Simulation summary

[PBEsol on r²SCAN+rVV10 geometries] a free-standing (201) film of 8 cation layers cut from antipolar orthorhombic (Pbca) Hf0.5Zr0.5O2, indexed on a 10.0 × 5.2 × 5.1 Å cell, Hf and Zr in alternate planes, with 6 H2O taken up on each face per 75 Å² cell (remark: not checked against measurements; some molecules are loosely bound and turn easily; sensitive to the arrangement of H): magnitude of the difference between its faces' vacuum levels = 0.21 eV
[LAK on r²SCAN geometries] amorphous indium gallium oxide with an atomic In:Ga ratio of 1:1, O atom (bonded to 2 In and 1 Ga; 3.93 Å from the defect) at interstitial H (charge -1; as H on metal; nearest metals In at 1.8 Å, Ga at 2.9 Å, Ga at 3.0 Å, Ga at 3.2 Å and Ga at 3.3 Å) (remark: such values missed their lab check; a learned potential made the glass; usually not the lowest form at this charge): quadrupole coupling C_Q of ¹⁷O = 2.63 MHz
[HSE06] alpha-aluminium oxide, substitutional phosphorus on the oxygen site, μi = μi(pure element) for every species (remark: not checked against measurements): formation energy with Fermi level at valence band top (charge +3) = 0.18 eV
[RPBE//r²SCAN+rVV10] GaF3(01-12) with one added GaF3 unit, ligand transfer F* + Si(CH3)4 → CH3* + SiF(CH3)3, which hands CH3 to the added Ga atom (originally bonded to 6 F), 2.01 nm² cell (remark: r2SCAN+rVV10 missed its lab check on barriers; a higher saddle may lie on the way; a surface atom is also pulled from its site; the barrier may be largely the molecule's release from another site; the product has a lower form; the saddle covers only part of the step; the saddle may be that of another motion): overall barrier (largest rise from any state to a later one, desorption included) = 1.07 eV
[HSE06 on r²SCAN geometries] amorphous gallium zinc oxide with an atomic Ga:Zn ratio of 2:1, O atom (bonded to 3 Ga and 1 Zn; to 2 Ga and 1 Zn without the defect; 3.05 Å from the defect) at an O vacancy (charge 0; the missing O was bonded to 2 Ga and 1 Zn; nearest metals Ga at 1.4 Å, Zn at 1.7 Å, Ga at 1.8 Å, Zn at 3.3 Å and Ga at 3.5 Å) (remark: such values missed their lab check; a learned potential made the glass): quadrupole coupling C_Q of ¹⁷O = 2.66 MHz
[r²SCAN+rVV10] Zn_5 on H-terminated Si(100)-(2×1), one H per dimer atom, lowest-energy non-flat-lying structure: shortest Zn-Zn distance within the cluster = 2.57 Å, shortest distance to a surface H atom = 2.75 Å, net Bader charge on the cluster = 0.27 e, net Hirshfeld spin moment on the cluster = 0.0 μB, adhesion energy against the free cluster frozen in this shape (positive if bound) = 0.99 eV
[r²SCAN] amorphous In-Ga-Zn oxide (In:Ga:Zn = 4:1:1), In atom (bonded to 6 O; 2.68 Å from the defect) at interstitial H (charge -1; as a hydroxyl; nearest metals Ga at 2.5 Å, Ga at 2.5 Å, In at 2.6 Å, In at 2.7 Å and In at 2.8 Å) (remark: such values missed their lab check, which had only other elements; a learned potential made the glass; the structure isn't a minimum in HSE06; metals trap two of the electrons, and in HSE06 such forms are almost never as stable as charge +1): quadrupole coupling C_Q of ¹¹⁵In = -245 MHz, field-gradient asymmetry η = 0.42
[r²SCAN+rVV10] bare rutile GeO2(110), etch step CH2F2(g) → CH2F (on 1 O) + F (on 1 Ge) (CH2F2 breaking its C-F bond), 1.07 nm² cell (remark: sensitive to the slab's thickness): highest occupied level of the slab (before the step, relative to vacuum) = -8.28 eV, lowest unoccupied level of the slab (before the step, relative to vacuum) = -6.02 eV, change in the cell's outward dipole (at the transition state, from the surface before the step) = 0.53 e Å
[PBEsol ΔSCF on r²SCAN+rVV10 geometries] Ru(0001) (clean surface), surface Ru atom (bonded to 9 Ru, and to 2 C and Ru of the adsorbate; 0.1 Å above the adsorbate-free surface's top heavy atom) beside intact adsorbed (benzene)(1,3-cyclohexadiene)ruthenium, areal coverage of 0.99 per square nanometer (remark: its lab check passed, but had no case like this; partly dissociated, with a bond stretched by over 18%): core-level Ru 3d5/2 binding-energy shift (relative to the substrate's own line) = -0.29 eV
[rev-vdW-DF2//r²SCAN+rVV10] otherwise clean GaP(110), reaction AsH3(g) + CH3* → AsH2* + CH4(g) (exchange with a surface group; the molecule's H atom bonds to the surface group's C atom, and the rest of the molecule stays on the surface) at a surface Ga atom, a neighbouring P bears H, 1.25 nm² cell (remark: not checked against measurements): adsorption energy before reaction (negative if bound) = -0.67 eV, reaction energy (from the separated reactants to the separated products) = -0.87 eV, reaction energy (from the separated reactants to the adsorbed products, before desorption) = -1.06 eV, desorption energy of the gaseous product = 0.20 eV
[rev-vdW-DF2] unmodified rhodium (111), ordered monolayer of the alkyne C14H26 (R-C≡CH → RCC* + ½ H2, R = dodecyl), packing density 4.6 molecules/nm², 2 per supercell (remark: this kind of calculation missed its lab check): monolayer thickness (from the uncoated surface's top atom to the molecules', not counting H) = 14.3 Å
[transition-state theory with Eckart tunneling on r²SCAN-D4//ωB97X-D3(BJ)] the gas-phase oxygen transfer Cu(hfac) + N2O → CuO(hfac) + N2, hfac: hexafluoroacetylacetonate (remark: the same calculation in ωB97M-V missed its lab check on rates; spin-contaminated; part of the path wasn't followed, so the barrier may be higher; needs a change of spin, so may be far slower; a far lower saddle may exist): log10 of the rate constant in cm³ molecule⁻¹ s⁻¹ (100 °C, singlet path, high-pressure limit) = -17.7, log10 of the rate constant in cm³ molecule⁻¹ s⁻¹ (200 °C, singlet path, high-pressure limit) = -16.6, log10 of the rate constant in cm³ molecule⁻¹ s⁻¹ (300 °C, singlet path, high-pressure limit) = -15.9, log10 of the rate constant in cm³ molecule⁻¹ s⁻¹ (400 °C, singlet path, high-pressure limit) = -15.4